Q: What does r2SCAN meta-GGA give for AgSn2 (No. 139)?
A: The average net Bader charge per Ag atom is -0.25 e and the average net Bader charge per Sn atom is 0.13 e.

Task: estimate the r2SCAN meta-GGA result for YScS (Pmmn).
Answer: average net Bader charge per Y atom 0.74 e, average net Bader charge per Sc atom 1.12 e and average net Bader charge per S atom -1.86 e

Task: estimate the r2SCAN meta-GGA result for ZrRu3Al2 (No. 123).
Answer: average net Bader charge per Zr atom 1.54 e, average net Bader charge per Ru atom -1.77 e and average net Bader charge per Al atom 1.88 e

Task: estimate the r2SCAN meta-GGA result for BaNbF6 (No. 12).
Answer: average net Bader charge per Ba atom 1.79 e, average net Bader charge per Nb atom 2.71 e and average net Bader charge per F atom -0.75 e

Q: What does r2SCAN meta-GGA give for PdPtZn4 (No. 12)?
A: The average net Bader charge per Pd atom is -0.55 e, the average net Bader charge per Pt atom is -0.99 e and the average net Bader charge per Zn atom is 0.38 e.

Q: What does r2SCAN meta-GGA give for MnAu6In2 (No. 136)?
A: The average net Bader charge per Mn atom is 0.98 e, the average net Bader charge per Au atom is -0.45 e and the average net Bader charge per In atom is 0.86 e.

Task: estimate the r²SCAN+U result for AlCrTiO6 (No. 102).
Answer: average net Bader charge per Al atom 2.60 e, average net Bader charge per Cr atom 2.23 e, average net Bader charge per Ti atom 2.41 e and average net Bader charge per O atom -1.21 e

Task: estimate the r2SCAN meta-GGA result for BaPd2Ga2 (No. 15).
Answer: average net Bader charge per Ba atom 1.31 e, average net Bader charge per Pd atom -0.79 e and average net Bader charge per Ga atom 0.13 e